Simulation summary

formula	system	functional	remark	result
aluminum vacancy near the Al₂O₃/Al₀.₂₅Ga₀.₇₅N(0001) interface	4.1 Å into the Al0.25Ga0.75N from interface 2, the N face, (000-1), of Al0.25Ga0.75N against Al2O3, at a site bonded to 4 N	DFT-r2SCAN	one site in one model; a metastable level in HSE06; the defect moves or rebonds away from this site; the same calculation in HSE06 missed its lab check	(+3/+2) charge transition level above the VBM of Al₀.₂₅Ga₀.₇₅N 0.50 eV
O substituted for the threefold N of a dangling bond backed by two Si and one Ga, near the interface of Si₃N₄ with the polar faces of Al₀.₂₅Ga₀.₇₅N	1.4 Å into the amorphous Si3N4 from interface 1, the metal face, (0001), of Al0.25Ga0.75N against Si3N4	HISS	one site in one model; one charge is only metastable; the defect moves or rebonds away from this site; the same calculation in HSE06 missed its lab check	(0/-1) charge transition level above the VBM of Al₀.₂₅Ga₀.₇₅N 4.66 eV
interstitial O near the interface of SiO2 on the polar faces of Al0.25Ga0.75N	2.4 Å into the Al0.25Ga0.75N from interface 2, the N face, (000-1), of Al0.25Ga0.75N against SiO2, bonded to 2 Al + 2 Ga at charge +2, bonded to 2 Al + 1 Ga at charge -2	DFT-r2SCAN	one site in one model; a metastable level in HSE06; the same calculation in HSE06 missed its lab check	(0/-1) charge transition level above the VBM of Al₀.₂₅Ga₀.₇₅N 2.19 eV